monoclinic lanthanum orthovanadate (LaVO$_{4}$) in P2$_{1}$/c, no. 14 / r²SCANh / formation energy -3.30 eV/atom
trippkeite copper(II) metaarsenite / r²SCAN+D3 / elastic constant C33 170 GPa / elastic constant C44 17.6 GPa / elastic constant C66 30.6 GPa